YZr2N3 (space group #164)
functional: DFT (r2SCAN)
density: 6.79 g/cm³
energy above competing phases: 10 meV/atom
cohesive energy: 6.94 eV/atom
states at Fermi level: 0.26 per eV per atom

Sr3IrO6 (space group #163)
functional: DFT (r2SCAN)
density: 5.59 g/cm³
energy above competing phases: 34 meV/atom
cohesive energy: 5.23 eV/atom

Bi2Ge3Te6 (space group #166)
functional: r²SCAN+D4
density: 6.97 g/cm³
energy above competing phases: 53 meV/atom
experiment: density = 7.111 g/cm³ (trigonal, X-ray density)

LiGdHg10Se4S8 (space group #1)
functional: r²SCAN+rVV10
density: 7.17 g/cm³
energy above competing phases: 90 meV/atom
cohesive energy: 2.49 eV/atom

Ba24BeHf5O36 (space group #2)
functional: r²SCAN0
density: 6.64 g/cm³
energy above competing phases: 113 meV/atom

W5Mo2Te14 (space group #40)
functional: r²SCAN+rVV10
density: 8.50 g/cm³
energy above competing phases: 41 meV/atom
cohesive energy: 4.37 eV/atom

LiY2Rh2 (space group #127)
functional: DFT (PBEsol)
density: 6.47 g/cm³
energy above competing phases: 106 meV/atom
states at Fermi level: 0.71 per eV per atom

diamond cubic elemental tin
functional: r²SCAN+rVV10
density: 5.66 g/cm³
cohesive energy: 3.47 eV/atom
states at Fermi level: 0.013 per eV per atom
experiment: density = 5.77 g/cm³ (α (gray tin, diamond cubic)), cohesive energy = 3.12 eV per atom (α)

Zr12Co4As13 (space group P-3m1)
functional: DFT (r2SCAN)
density: 6.98 g/cm³
energy above competing phases: 61 meV/atom
cohesive energy: 5.35 eV/atom
states at Fermi level: 0.21 per eV per atom

SrMg2Al2N4 (space group P4/m)
functional: DFT (r2SCAN)
density: 3.69 g/cm³
cohesive energy: 4.78 eV/atom

ZrRhIr2Au2 (space group #12)
functional: DFT (r2SCAN)
density: 16.71 g/cm³
energy above competing phases: 53 meV/atom
cohesive energy: 5.84 eV/atom
states at Fermi level: 0.60 per eV per atom

Al2WO6 (space group P321)
functional: DFT (r2SCAN)
density: 6.46 g/cm³
energy above competing phases: 72 meV/atom
cohesive energy: 6.37 eV/atom

Zr8O2N3 (space group #12)
functional: DFT (r2SCAN)
density: 6.92 g/cm³
energy above competing phases: 49 meV/atom
cohesive energy: 6.84 eV/atom
states at Fermi level: 0.47 per eV per atom

chalcopyrite copper aluminum telluride
functional: DFT (PBEsol)
density: 5.35 g/cm³
experiment: density = 5.5 g/cm³ (chalcopyrite)

TaW3Ir4Pt4 (space group Amm2)
functional: DFT (r2SCAN)
density: 20.95 g/cm³
energy above competing phases: 126 meV/atom
cohesive energy: 7.28 eV/atom
states at Fermi level: 0.55 per eV per atom

Ba3WN4 (space group Pbca)
functional: DFT (r2SCAN)
density: 6.24 g/cm³
energy above competing phases: -193 meV/atom
cohesive energy: 5.29 eV/atom

Cu2WTe4 (space group Pban)
functional: r²SCAN+rVV10
density: 6.96 g/cm³
energy above competing phases: 39 meV/atom
cohesive energy: 3.86 eV/atom

MgAl2ZrN4 (space group #166)
functional: DFT (r2SCAN)
density: 4.18 g/cm³
energy above competing phases: 185 meV/atom
cohesive energy: 5.65 eV/atom

Sr2Ca3CdO6 (space group #70)
functional: DFT (r2SCAN)
density: 4.73 g/cm³
energy above competing phases: 31 meV/atom
cohesive energy: 5.11 eV/atom

Ag24GaSi7O32 (space group #146)
functional: DFT (r2SCAN)
density: 6.66 g/cm³
energy above competing phases: 45 meV/atom
cohesive energy: 4.18 eV/atom
states at Fermi level: 0.34 per eV per atom

Ba6Pd5 (space group #148)
functional: DFT (r2SCAN)
density: 6.61 g/cm³
energy above competing phases: 76 meV/atom
cohesive energy: 3.45 eV/atom
states at Fermi level: 0.46 per eV per atom

Sr3SnO4(O2) (space group #14)
functional: DFT (r2SCAN)
density: 5.31 g/cm³
energy above competing phases: 29 meV/atom
cohesive energy: 5.02 eV/atom

Zr8Ni7RuSi8 (space group #6)
functional: DFT (r2SCAN)
density: 6.76 g/cm³
cohesive energy: 6.00 eV/atom
states at Fermi level: 0.536 per eV per atom

RbHgI3 (space group #62)
functional: r²SCAN+rVV10
density: 5.53 g/cm³
energy above competing phases: 10 meV/atom
cohesive energy: 2.08 eV/atom